DFT results

Compound, Case, Theory, Remark, Result
amorphous In-Ga-Zn oxide (In:Ga:Zn = 10:1:1), "O atom (bonded to 3 In and 1 Zn at 2.02 to 2.25 Å), defect-free, quenched sample 5", r2SCAN, "such values missed their lab check; a learned potential made the glass; the sign means little, as η is near 1", NQCC C_Q for ¹⁷O 2.13 MHz; electric-field-gradient (EFG) asymmetry η 0.90
Si3≡Si• dangling bond near the HfO₂/Si(001) interface, "0.6 Å into the Si from interface 1, the upper (001) face of Si against HfO2, total charge -1, reaction: Si-H + H in a bond of the channel → bare Si + H2", r2SCAN, one path at one site in one model; the products have a lower arrangement; only H's modes are counted; the same calculation in HSE06 missed its lab check, "zero-point energy of the transition state minus that of the reactant state, with hydrogen -0.118 eV; change in forward barrier height due to zero-point energy, deuterated -0.084 eV; zero-point correction to the reverse barrier with hydrogen -0.084 eV; ZPE(transition state) − ZPE(final state) for deuterium -0.059 eV; zero-point energy correction to the reaction energy, with hydrogen -0.034 eV; ΔZPE of reaction for D -0.024 eV"